{"formula": "Sr6MgGa2", "sg": "Immm", "xc": "r2SCAN", "ΔHf [eV/atom]": -0.22}
{"formula": "BiTl2SbSe4", "sg": "Imma", "xc": "r²SCAN+rVV10", "solar-weighted absorptance of an optically thick sample [%]": 47, "daylight transmission at 10 nm thickness [%]": 11, "width of the hyperbolic frequency range [eV]": 0.00, "average interband contribution to Im(ε) in the 800–2500 nm range": 7.5}